The band of the rock of CH3 bonded to N (mixed with the antisymmetric deformation of CH3 bonded to N; the highest in wavenumber of 3 such; 3 modes per cell) at the reacting site after the step O-H* + HfCp(NMe2)3 → O-Hf(NMe2)3* + CpH on α-cristobalite SiO2(101) surface with 4.9 single silanol groups per nm² (in-plane cell area of 1.6 nm²) was studied in GGA-PBEsol (remark: such values missed their lab check in r2SCAN+rVV10; the product may have lower forms), where its intensity-weighted band centre (harmonic) equals 1225 1/cm.